{"formula": "otherwise Cl-terminated Ge(001)-(2×1)", "case": "reaction C2H2(g) → C2H2* (addition to dangling bonds; one C atom bonds to each site) at the two atoms of one dimer (bare Ge and bare Ge), 2.56 nm² cell", "xc": "transition-state theory on HSE06-D3(BJ)//r²SCAN+rVV10 with a ωB97M-V cluster correction", "remark": "r2SCAN+rVV10 missed its lab check on barriers", "log10 r (r in s⁻¹ per free site), from the gas phase at 1 Torr and 400 °C": 4.7, "log10 r (r in s⁻¹ per free site), from the gas phase at 1 Torr and 500 °C": 4.4, "log10 k_ads→TS (k in s⁻¹) at 300 °C": 7.5, "log10 k_ads→TS (k in s⁻¹) at 400 °C": 8.2, "log10 k_ads→TS (k in s⁻¹) at 500 °C": 8.7}
{"formula": "hydroxylated α-quartz SiO2(10-10) with 7.6 vicinal silanols nm⁻²", "case": "etch step (*O)3Si(OH) + HF(g) → (*O)2SiF(OH) + *OH (HF breaking the Si-O back bond), 1.31 nm² cell", "xc": "transition-state theory on RPBE//r²SCAN+rVV10", "remark": "r2SCAN+rVV10 missed its lab check on barriers", "log₁₀ of the barrier-crossing rate (s⁻¹ per free site) from the gas phase at 25 °C and 1 Torr": -30.2, "log₁₀ of the barrier-crossing rate (s⁻¹ per free site) from the gas phase at 250 °C and 1 Torr": -16.3, "log₁₀ of the barrier-crossing rate (s⁻¹ per free site) from the gas phase at 600 °C and 1 Torr": -8.9, "log10 of the elementary-step rate constant in s⁻¹ from the adsorbed state at T = 25 °C": -24.7, "log10 of the elementary-step rate constant in s⁻¹ from the adsorbed state at T = 250 °C": -8.8, "log10 of the elementary-step rate constant in s⁻¹ from the adsorbed state at T = 600 °C": -0.4}